Calculated properties

[PET-OMAD-S (machine-learned potential)] Au2GaSb in R-3m (remark: doubtful: it relaxed to a cell whose proportions differ from the given one's by over 8%): bulk elastic modulus = 102 GPa
[MACE-MPA-0 (machine-learned potential)] Ag4Au2CaSrY4 in Imm2: bulk elastic modulus = 50 GPa
[HSE06] GaAl2As2Sb in P3m1: bulk elastic modulus = 66 GPa
[PBEsol] CdMgP4Pb2 in I-4: bulk elastic modulus = 55 GPa
[PBE0] Ag2Cl6PbSn in R3: bulk elastic modulus = 15 GPa
[r2SCAN] YSbO4 in Cmmm: bulk elastic modulus = 175 GPa
[PBEsol] Mg2N6SrZr3 in C2/m: bulk elastic modulus = 174 GPa
[PBEsol] RhRuVZn in F-43m: bulk elastic modulus = 248 GPa
[PBEsol] Ir2MoTiY in I-4m2: bulk elastic modulus = 181 GPa
[PBEsol] Cd3HgTe6Zn2 in Cm: bulk elastic modulus = 44 GPa
[PBEsol] As4Cu2GeSi in I-42m: bulk elastic modulus = 80 GPa
[PBEsol] Al4GaP5 in I-4m2: bulk elastic modulus = 87 GPa
[PBEsol] CdCu4Zr in F-43m: bulk elastic modulus = 147 GPa
[PBEsol] BeHg3S4 in I-42m: bulk elastic modulus = 68 GPa
[MACE-MPA-0 (machine-learned potential)] K2MgGeS4 in I-42m: bulk elastic modulus = 27 GPa
[PET-OMat-S (machine-learned potential)] NbRu4Zn2Ge in P4/mmm: bulk elastic modulus = 208 GPa
[MACE-MPA-0 (machine-learned potential)] CuMoNi2 in I-4m2: bulk elastic modulus = 216 GPa
[HSE06] BeCu2 in I4/mmm: bulk elastic modulus = 138 GPa
[PBEsol] CaCu2Zn2B in P4/mmm: bulk elastic modulus = 98 GPa
[r2SCAN] La2Cu3Si in Pmm2: bulk elastic modulus = 77 GPa
[SevenNet-l3i5 (machine-learned potential)] Al4IrTi in Cmmm: bulk elastic modulus = 107 GPa
[MACE-MPA-0 (machine-learned potential)] CsNa2O6RbTiZr in Amm2: bulk elastic modulus = 42 GPa
[r2SCAN] Ca3STe2 in P-3m1: bulk elastic modulus = 46 GPa
[PBEsol] InLuSe2 in Cm (remark: doubtful: it relaxed to a cell whose proportions differ from the given one's by over 8%): bulk elastic modulus = 43 GPa
[PBEsol] CdO6Sr5 in C2/m: bulk elastic modulus = 98 GPa
[r2SCAN] AgLaNi4 in F-43m: bulk elastic modulus = 133 GPa
[optPBE-vdW] TiPtS3Se in P3m1: bulk elastic modulus = 39 GPa
[PBEsol] Ta5Nb in P4/mmm: bulk elastic modulus = 204 GPa
[PBEsol] ZrNbNiSi3 in Amm2: bulk elastic modulus = 151 GPa
[GFN1-xTB (tight binding)] B2NP in P-4m2: bulk elastic modulus = 235 GPa
[PET-OMat-S (machine-learned potential)] Cu5NiSn2 in I4/mmm: bulk elastic modulus = 115 GPa
[HSEsol] HgMg4Se2Te3 in Imm2: bulk elastic modulus = 44 GPa